CaHfZrIr2 (I-4m2); r2SCAN; electronic DOS at the Fermi energy: 0.68 per eV per atom
monoclinic Ag₂Cl₂F (Cc); r2SCAN; electronic DOS at the Fermi energy: 0.53 per eV per atom
orthorhombic MoZr₂Ge₆ (C222); r2SCAN; electronic DOS at the Fermi energy: 0.24 per eV per atom
orthorhombic MoVP₂ (Imm2); r2SCAN; electronic DOS at the Fermi energy: 0.50 per eV per atom